Computed values

Task: estimate the DFT (r2SCAN) result for TaVMoRu (P4mm) (+1.5% biaxial strain in the (100) plane, other dimensions held).
Answer: mean NN distance 2.688 Å, shortest V nearest-neighbour distance 2.649 Å and maximum distance from V to its first-shell neighbors 2.726 Å

Task: estimate the GFN1-xTB (tight binding) result for Ge₄Sn (#74) (biaxially strained by +1.2% in the (100) plane).
Answer: E(ε) − E(0) 2.243 meV atom⁻¹ and ⟨σ_∥⟩ (tension positive) 1.089 GPa

Task: estimate the hybrid DFT (HSE06) result for Cl₆In₂LaRb (#146).
Answer: calculated smallest valence-to-conduction band gap at the same k-point 4.702 eV, hole eff. mass (directional harmonic avg.) 1.945 m₀, Hill shear modulus 2.88 GPa, isotropic Young's modulus in the Voigt–Reuss–Hill (VRH) scheme 7.90 GPa, C11 17.29 GPa and C12 13.10 GPa

Task: estimate the MACE-MPA-0 (machine-learned potential) result for Ti4Zn3Hg (I4/mmm).
Answer: bulk modulus K 117 GPa

Q: What does hybrid DFT (HSE06) give for CsRbTe (#129) (biaxially strained by -3% in the (001) plane)?
A: The calculated smallest valence-to-conduction band gap at the same k-point is 2.652 eV.

Q: What does hybrid DFT (HSE06) give for BaO₃Se (#11)?
A: The calculated smallest valence-to-conduction band gap at the same k-point is 5.299 eV.

Q: What does rSCAN give for Ni2AuZn3 (P4/mmm) (remark: doubtful: it includes the strain energy of another functional's geometry)?
A: The formation energy from the elements is -0.23 eV atom⁻¹.

Task: estimate the HSE06+D3(BJ) result for Mo₂S₄Te₂W (#8) (+2% strain along the [010] axis, no transverse cell relaxation).
Answer: calculated bandgap energy 1.16 eV

Q: What does HISS give for CN₃Zr₄ (#47)?
A: The calculated bandgap energy is 0.00 eV.

Task: estimate the DFT (PBEsol) result for AsB₂In₂Sb₃ (#25).
Answer: formation energy from the elements 0.37 eV atom⁻¹

Q: What does DFT (PBEsol) give for Cu₂Y₂Zn (#71)?
A: The bulk modulus K is 82 GPa.

Task: estimate the HISS result for CdSe₃Zn₂ (#44) (under 1 GPa).
Answer: calculated bandgap energy 2.45 eV